Computed values

Calculations on CoLuO3 (space group P21/m, #11) (element: O, temperature: 1200, vacancies: 2) with PET-MAD, by classical dynamics (remark: perhaps an upper limit) yield a log₁₀ Dtr of O (or upper bound) at 1200 K for a vacancy fraction of 2% on its sublattice (universal-potential MD) of -7.04 cm²/s.